Formula; Symmetry; Case; Method; Remark; E_surf [J m-2]
ZrMnPt2; I-4m2; (100) face, 5.9 Å thin film; r2SCAN meta-GGA; doubtful: it includes the strain energy of another functional's geometry; 2.22
ScCo2BSi; I4mm; (100) face, 3.6 Å thin film; PET-OMat-S (machine-learned potential); -; 2.28
InAu2Sb; Pmmn; (100) surface, 8.8 Å film; r2SCAN+rVV10; doubtful: it includes the strain energy of another functional's geometry; 0.88
MgMo2Si2; P4/mbm; (100) surface, 13.2 Å film; GGA-PBEsol; -; 2.63
CaIrSn3; I4mm; (100) face, 4.7 Å thin film; PET-OMAD-S (machine-learned potential); -; 0.66
HfTaNiSi2; C2/m; (010) surface, 5.7 Å film; SOGGA; doubtful: it includes the strain energy of another functional's geometry; 2.83
ordered ZnS0.2Se0.4Te0.4; Cm; (010) face, 8.2 Å thin film; r2SCAN meta-GGA; -; 0.34
YZrB4; P6/mmm; (11-20) face, 4.8 Å thin film; HSE06 hybrid DFT; doubtful: it includes the strain energy of another functional's geometry; 2.95
ZrGe2O6; P-31m; (10-11) surface, 12.4 Å film; HSE06 hybrid DFT; -; 1.14
V5MoFe4; P4/mmm; (110) face, 6.2 Å thin film; r2SCAN meta-GGA; doubtful; 2.46
In3GaNAs3; Cm; (010) face, 6.0 Å thin film; GGA-PBEsol; -; 0.56
SrHg2In2; I4/mmm; (100) face, 4.6 Å thin film; GGA-PBEsol; -; 0.66
Hf2PdAu3; P4mm; (110) face, 9.9 Å thin film; GGA-PBEsol; -; 1.56
CaAg3In; I4mm; (100) face, 8.2 Å thin film; r2SCAN meta-GGA; -; 0.77
Sc3Pd2Zn; P4/mmm; (110) surface, 7.0 Å film; GGA-PBEsol; -; 1.40
HfNb2MoC4; C2/m; (010) surface, 7.9 Å film; MACE-MPA-0 (machine-learned potential); -; 2.53
MgNiO3; Pnma; (100) face, 7.7 Å thin film; GGA-PBEsol; -; 1.53
Ni3AgSn3; Cm; (010) face, 6.1 Å thin film; GGA-PBEsol; -; 1.13
V2In; I4/mmm; (100) face, 6.3 Å thin film; PET-OMat-S (machine-learned potential); -; 1.97
Sr2NiGe2; C2/m; (010) face, 4.3 Å thin film; PET-OMAD-S (machine-learned potential); -; 0.61
ScTiN; Pnma; (100) face, 5.3 Å thin film; HSE03; doubtful: it includes the strain energy of another functional's geometry; 1.66
Sc2InN3; P4/nmm; (001) face, 13.6 Å thin film; HSE06 hybrid DFT; -; 0.88
HfRhAs; Pnma; (010) face, 7.8 Å thin film; GGA-PBEsol; -; 2.13
BaSnO3; R-3; (11-20) face, 5.7 Å thin film; SevenNet-l3i5+D3(BJ) (machine-learned potential); -; 0.81